Computed values

Task: estimate the PET-OMat-S (machine-learned potential) result for bismuth substituting for molybdenum in rhombohedral WMoS2Te2 [No. 160] (1/4 substitution) (remark: doubtful: it includes the strain energy of another functional's geometry).
Answer: substitutional energy 3.90 eV

Q: What does r²SCAN give for the (11-20) surface plane of trigonal TaSi2C3 [No. 156] (4.2 Å slab) (remark: doubtful)?
A: The density of states within about 0.2 eV of the Fermi energy is 0.372 states/eV per atom.

Q: What does PBEsol give for tetragonal Ni2AuIn2 [No. 127]?
A: The cell volume per atom is 15.7 Å^3/atom.

Q: What does HSE06 give for the (11-20) surface plane of hexagonal NaBeP [No. 194] (9.2 Å slab)?
A: The computed lowest direct band-gap energy E_dir is 2.448 eV.